Simulation summary

According to r2SCAN+SOC, Mo substituting for Ti (site 3 of 4) in Ti4Nb3VN8 (Cm) (1 in 12) has a mean density of states in a window of roughly ±0.4 eV centred on E_F of 0.432 states/eV per atom.
According to SG4, TiRh2Ge (I4/mmm) has a volume of 13.9 Å³/atom.
According to DFT-r2SCAN, the (100) surface plane of Mg2 Sn2 Sr1 (P4/nmm) (slab thickness = 7.1 Å) has an average distance from each atom to its closest neighbor of 2.932 Å, a film thickness measured between the outermost atomic centers of 5.365 Å and a shortest interatomic distance of 2.740 Å.
Experimentally, AgGaSe2 (chalcopyrite, I-42d) has a band gap of 1.8 eV (298 K, direct). According to GW (G₀W₀@r2SCAN), silver gallium diselenide (P-4m2) has a computed VBM–CBM gap of 0.88 eV.